crystal; space group; theory; remark; result
LaAuAs; P3m1; DFT (PBEsol); without LO-TO splitting; top optical phonon 193 cm⁻¹
SrVSbO6; Cm; DFT (r2SCAN); -; computed band gap 2.1 eV